Computed values

PW91 gives the (11-20) surface of Si2CGe (space group R3m) (7.1 Å film) a work function of 4.57 eV.
DFT (LDA) predicts that the (110) SrMg surface (space group Pm3̄m) (film thickness 14.8 Å) (remark: doubtful: it includes the strain energy of another functional's geometry) has a surface energy of 0.56 J/m².
DFT-PBEsol gives EuIn₂Bi₂ (space group P3̄m1) a magnetic moment of 1.41 μB per atom.
DFT (LDA) predicts that the (010) TaTiO₄ surface (space group Cmmm) (film thickness 13.6 Å) has a density of states within about 0.2 eV of the Fermi level of 0.520 states/eV per atom, a spin polarisation near the Fermi level of 38.94 % and a largest spin moment on one atom of 0.486 μB.
optB88-vdW gives Bi substituting for Se (next to 3 Nb) in WNbS2Se2 (space group P3m1) (12.5% Bi) a density of states within about 0.4 eV of the Fermi level of 0.307 states/eV per atom.
DFT-PBEsol gives the (110) PdNiGeSi surface (space group Pmm2) (film thickness 4.6 Å) a work function of 4.78 eV.
revPBE predicts that Li₃AlGa₂O₆ (space group C2/m) has a shear modulus (Hill average) of 73.67 GPa, a Young's modulus (Hill average) of 184.1 GPa, a highest zone-centre vibration of the computed cell of 583.5 cm⁻¹, an energy of mixing from LiAlO2 and LiGaO2 in the R-3m structure of 7.167 meV/atom, a Poisson's ratio (Hill average) of 0.249 and a longitudinal speed of sound in a polycrystal of 7.160 km/s.
DFT-PBE gives hexagonal tungsten disilicide (space group P6₄22) a formation energy of -0.26 eV per atom. In the lab, WSi2 (MoSi2-type, C11b, I4/mmm) shows a formation enthalpy of -92 kJ/mol (298 K).